DFT results

otherwise H-covered Si(110), band of the Si-H stretch of SiH bonded to three Si (2 modes per cell) at the reacting site before the step SiH2Cl2(g) → SiH2Cl* + Cl* (at two bonded surface atoms (bare Si and bare Si)), 1.3 nm² cell
functional: DFT (PBEsol)
harmonic wavenumber (intensity-weighted mean): 2082 cm-1

gaseous VOCl, name: chlorooxovanadium
functional: ωB97M-V//ωB97X-D3(BJ)
V 3d share of the orbital emptied by vertical ionization: 94 %
root-mean-square radius of the orbital emptied by vertical ionization: 1.0 Å

amorphous InGaZnO4 (cooled at 270 K/ps), O atom (bonded to 2 In and 1 Zn at 1.97 to 2.08 Å), defect-free, quenched sample 1
functional: LAK on r2SCAN geometries
remark: such values missed their lab check; a learned potential made the glass
quadrupole coupling C_Q of ¹⁷O: 5.11 MHz

clean (111) facet of Cu, (ethylcyclopentadienyl)(pyrrolyl)ruthenium adsorbed, 0.88 nm² of surface per supercell
functional: r2SCAN+rVV10
remark: a lower, reacted state exists; crowded by its periodic images
molecular adsorption energy (negative if bound): -1.60 eV

amorphous In-Ga-Zn oxide (In:Ga:Zn = 1:3:6), O atom (bonded to 4 Zn; 3.27 Å from the defect) at interstitial H (charge +1; as a hydroxyl; nearest metals Zn at 2.4 Å, Zn at 2.5 Å, Zn at 2.7 Å, Ga at 2.9 Å and In at 2.9 Å)
functional: HSE06 on r2SCAN geometries
remark: such values missed their lab check; a learned potential made the glass
quadrupole coupling C_Q of ¹⁷O: -0.49 MHz

OH-terminated amorphous SiO₂ (4.1 OH nm⁻²), reaction C5H15N2Si* + H* → CH4 + C4H12N2Si* at a full inhibitor layer of tris(dimethylamino)(methyl)silane (bound by SiMe(NMe2)3 + H* → SiC5H15N2* + C2H7N; 1.4 per nm²), 1.45 nm² of surface per supercell
functional: transition-state theory on HSE06-D3(BJ)//r2SCAN+rVV10
remark: r2SCAN+rVV10 missed its lab check on layers' densities and losses; one patch of a glass that a learned potential made; the saddle may be that of another motion; the slab has a lower form
log10 of the net rate per site in s⁻¹, ignoring competing reactions (150 °C): -20.6
log10 of the net rate per site in s⁻¹, ignoring competing reactions (250 °C): -14.0
log10 of the net rate per site in s⁻¹, ignoring competing reactions (350 °C): -9.5
log10 of the net rate per site in s⁻¹, ignoring competing reactions (450 °C): -6.2

one additional O atom incorporated in an amorphous WN matrix, averaged over structural models, ZPE neglected
functional: DFT (r2SCAN)
remark: not checked against measurements; the glass itself settled at a site, which makes this unsure; a learned potential made the glass
solution energy at the most stable site (per atom, from triplet O2 gas): -2.64 eV

interstitial C atom at the Σ5 (310)[001] symmetric tilt boundary of fluorite-structured CoSi₂, 1 solute atom per 0.89 nm²
functional: RPBE
remark: not checked against measurements; the host has moments that may be an artifact; the fracture surfaces are metastable
Rice-Wang change in the work of separation per solute atom (negative if embrittling) (solute left where the cleavage finds it): -0.53 eV

LuNiSn4 (space group Cmmm), r2SCAN structure, axes a < c < b
functional: HSE06 + Boltzmann transport with a constant mean free path
remark: not checked against measurements
transverse orbital magnetoresistance Δρ/ρ (averaged over three axes, with field times mean free path at 100 T nm): 6.4 %
transverse orbital magnetoresistance Δρ/ρ (averaged over three axes, with field times mean free path at 1000 T nm): 120 %
longitudinal orbital magnetoresistance Δρ/ρ (averaged over three axes, with field times mean free path at 100 T nm): 2.8 %
longitudinal orbital magnetoresistance Δρ/ρ (averaged over three axes, with field times mean free path at 1000 T nm): 30 %

NH₂NH* dissociation to NHNH* + H* at the (101̄1) surface of ruthenium
functional: RPBE//rev-vdW-DF2
remark: not checked against measurements
reaction energy (each species adsorbed separately): -0.54 eV

Co substituting for Al at the Σ3 (112)[1-10] symmetric tilt grain boundary in CsCl-type NiAl, most stable site, one solute atom per 0.80 nm²
functional: DFT (r2SCAN)
remark: may not be fully relaxed
shortest Co-Al distance from the solute: 2.42 Å
shortest Co-Ni distance from the solute: 2.47 Å
Bader charge of the Co solute: -0.17 e
Hirshfeld magnetic moment of the Co solute: 1.86 μB
Voronoi volume of the Co solute: 12.1 Å³

Ir(111) with a quarter monolayer of O adsorbed at fcc hollows in a (2×2) pattern, Si atom (in Cl3Si; bonded to 3 Cl, and to O of the surface) of reacted Si2Cl6 (split into Cl2Si (on Ir and O), Cl3OSi (with O from the slab, on Ir) and Cl (on Ir)), coverage 0.98 × 10¹⁴ cm⁻²
functional: PBEsol ΔSCF on r2SCAN+rVV10 geometries
remark: not checked against measurements; other products may be lower
core-level Si 2p3/2 binding-energy shift (relative to Si bonded to 3 Cl and Si in gaseous Si2Cl6, after adding the adsorbate-free surface's work function): -0.47 eV